orthorhombic Co2As in #38 by DFT-r2SCAN → net spin moment 0.0 μ_B/atom
juangodoyite Na2Cu(CO3)2 (100), top layer NaO, then O by DFT-r2SCAN → energy of filled surface states above the top of the valence band 0.21 eV, mean tensile surface stress (τ11 + τ22)/2 -0.4 N/m
Sc6WO12 in R-3, Mn on Sc's site by r2SCAN with HSE06 band edges (remark: further charges may be stable) → zero-phonon line (ZPL) for electron capture at q = +1 2.57 eV, dFC (electron capture, initial charge state +1) 1.31 eV, mean energy of the phonons coupled to electron capture by a center of charge +1 62 meV, lower bound on the HR factor for electron capture at charge +1 21.2, classical CC-diagram barrier to nonradiative electron trapping by a defect of charge +1 0.30 eV, vertical emission energy for radiative electron capture by the +1 state 1.26 eV
YPdPt2 in P4/mmm, (001) surface, ending in half a plane of Pt over YPd by DFT-r2SCAN → electron work function 4.8 eV
orthorhombic Sm(SeO3)Cl in #62, H_i defect by DD-RSH-CAM (remark: 4f levels left out) → (0/+) donor level above the valence band 4.56 eV, (0/+) donor level below the conduction band 3.37 eV, (-/0) acceptor level above the valence band 5.12 eV, (-/0) acceptor level below the conduction band 2.82 eV
BaGa4O7 in P63/m, (10-11) surface, ending in O over O and Ga, from the bulk band edges by DFT-HSE06 → VBM depth below vacuum 7.5 eV
tetragonal double perovskite Sr2CdWO6 (112) in #87, top layer 2 O, then O, from the bulk band edges by DFT-r2SCAN → E_vac − E_CBM 2.9 eV
Cu2CdGeTeSe3 in Cm, (20-1) surface, ending in Se over 2 Cu, from the bulk band edges by DFT-HSE06 → VBM depth below vacuum 5.9 eV
monoclinic Na3Cd2AsO6 in #12, O_i defect by r2SCAN with HSE06 band edges → unpaired electron number in the q = +1 state 1, unpaired electron number in the q = 0 state 0.00, unpaired electron number in the q = -1 state 1
La3Ta2N5S2 in I4/mmm, (001) surface, ending in S over La by DFT-r2SCAN → out-of-plane displacement of outer sulfur atoms (positive away from the slab centre) 0.02 Å
cubic Ba4O3 in #215, F_O defect by r2SCAN+rVV10 with HSE06 band edges → (0/+) donor level above the valence band 0.20 eV, (0/+) donor level below the conduction band 0.25 eV, (-/0) acceptor level above the valence band 0.35 eV, (-/0) acceptor level below the conduction band 0.10 eV
Mg2CdS3 in Fdd2, Sm on Cd's site by r2SCAN with HSE06 band edges (remark: further charges may be stable) → number of unpaired spins in the +1 charge state (4f electrons not counted) 0.00, number of unpaired spins in the 0 charge state (4f electrons not counted) 1